{"formula": "ZrSn4S2Se8", "sg": "Cm", "case": "sheet, 1-layer-thick film", "xc": "SevenNet-0+D3(BJ) (machine-learned potential)", "energy of formation [eV per atom]": -0.5}
{"formula": "Zr2SSeTe2", "sg": "Pm", "xc": "rVV10", "energy of formation [eV per atom]": -1.2}
{"formula": "W6PdIr", "sg": "Pm-3", "xc": "PBEsol", "energy of formation [eV per atom]": 0.1}
{"formula": "cadmium tin bromide Cd2SnBr6", "sg": "C2/m", "case": "sheet, 1-layer-thick film", "xc": "rVV10", "energy of formation [eV per atom]": -1.0}
{"formula": "WO3", "sg": "P4/nmm", "xc": "r2SCAN", "energy of formation [eV per atom]": -2.3, "experimental value": "WO3 (P21/c): formation enthalpy -201.45 kcal/mol (298 K, yellow form)"}
{"formula": "CaIrO3 (calcium iridate)", "sg": "R-3", "xc": "MACE-MPA-0 (machine-learned potential)", "energy of formation [eV per atom]": -1.8}
{"formula": "hexagonal palladium silicide", "xc": "HSE06", "energy of formation [eV per atom]": -0.9, "experimental value": "formation enthalpy -240 kJ/mol (298 K)"}
{"formula": "intermetallic Y4Zn3Al", "sg": "R-3m", "xc": "r2SCAN", "energy of formation [eV per atom]": -0.4}
{"formula": "Ru10SiGe", "sg": "C2/m", "xc": "r2SCAN", "energy of formation [eV per atom]": 0.0}
{"formula": "intermetallic BaCa3Pd", "sg": "P63/mmc", "xc": "r²SCAN+SOC", "remark": "doubtful: it includes the strain energy of another functional's geometry", "energy of formation [eV per atom]": -0.3}
{"formula": "HfTiSi2O8", "sg": "Imm2", "xc": "BEEF-vdW", "energy of formation [eV per atom]": -2.8}
{"formula": "titanium manganese telluride Ti4MnTe4", "sg": "I4/m", "xc": "MACE-MPA-0 (machine-learned potential)", "energy of formation [eV per atom]": -0.6}
{"formula": "LaAlB2O6", "sg": "R-3", "xc": "SevenNet-0+D3(BJ) (machine-learned potential)", "energy of formation [eV per atom]": -3.0}
{"formula": "tantalum tungsten boride TaW2B4", "sg": "Immm", "xc": "TM", "remark": "doubtful: it includes the strain energy of another functional's geometry", "energy of formation [eV per atom]": -0.6}
{"formula": "tantalum niobium nitride TaNbN", "sg": "P21/m", "xc": "TM", "remark": "doubtful: it includes the strain energy of another functional's geometry", "energy of formation [eV per atom]": -0.9}
{"formula": "In4GeS3", "sg": "Pmmn", "xc": "PBEsol", "energy of formation [eV per atom]": -0.3}